Fe2S3 (R-3) / DFT (PBEsol) / volume per atom: 13.7 Å³ per atom
InTi3Bi5 (P6/mmm, #191) / hybrid DFT (HSE06) / calculated E_g: 0.00 eV
tungsten mononitride (I41md, #109) / HISS+SOC / near-Fermi-level density of states (DOS, window half-width ≈ 0.2 eV): 0.287 states/eV per atom / mean Fermi velocity ⟨v_F⟩: 7.115 10⁵ m/s
Ti2Al3Ru3 (R-3m, #166) / DFT-LDA (remark: doubtful: it includes the strain energy of another functional's geometry) / ΔH_f: -0.41 eV atom⁻¹
C5H4O3 (P21/c), at 6 GPa / vdW-DF2 (remark: doubtful) / average electron effective mass: 2.43 m_0
TaPd2Ni (I4/mmm, #139) / DFT (r2SCAN) / elastic modulus C13: 176.5 GPa / elastic modulus C33: 352.4 GPa / elastic modulus C44: 116.9 GPa / ν_VRH: 0.317 / polycrystalline longitudinal elastic wave velocity v_l: 5.254 km/s / transverse elastic wave velocity in the polycrystal: 2.721 km/s
mitrofanovite Pt3Te4 (R-3m) / DFT-LDA / near-Fermi-level density of states (DOS, window half-width ≈ 0.2 eV): 0.329 states/eV per atom
TaMn2S6 (C2/m, #12), spin-polarized, FM / rev-vdW-DF2 / magnetic moment: 0.58 μB/atom
V8Au (I4/mmm, #139) / MACE-MPA-0 (machine-learned potential) / elastic modulus C44: 45.05 GPa / ν_VRH: 0.366 / polycrystalline longitudinal elastic wave velocity v_l: 5.388 km/s / transverse elastic wave velocity in the polycrystal: 2.477 km/s / θ_D^el: 346.3 K
In3PBi2 (P4/mmm, #123) / DFT (r2SCAN) / near-Fermi-level density of states (DOS, window half-width ≈ 0.2 eV): 0.492 states/eV per atom
Ba2FeF6 (I4/mmm, #139) / DFT (r2SCAN) / magnetic moment: 0.44 μB/atom
BaAl2TiO6 (P4/mmm, #123), with the lattice vectors of BaAl2HfO6 / LAK / average electron effective mass: 1.13 m_0
Li2HgSiSeTe3 (P1) / PET-OMAD-S (machine-learned potential) (remark: without LO-TO splitting) / highest phonon wavenumber at q = 0 (without LO–TO splitting): 428 cm-1
TaMo2 (Fd-3m, #227) / PBEsol+DMFT / largest long-lived d-shell local moment in the paramagnetic state: 0.084 Bohr magnetons / largest instantaneous d-shell magnetic moment: 1.749 Bohr magnetons / ratio of the quasiparticle effective mass to the band mass: 1.068
TiVGe4 (F222, #22), under biaxial strain of +0.8% in the (001) plane / DFT (r2SCAN) / longest Ti–neighbour distance in the first coordination sphere: 2.866 Å / strain perpendicular to the (001) plane: -0.379 %
GaBNAs (Cmm2, #35) / r²SCAN+D3(BJ) (remark: doubtful) / hole effective mass (harmonic mean over directions): 0.709 m_0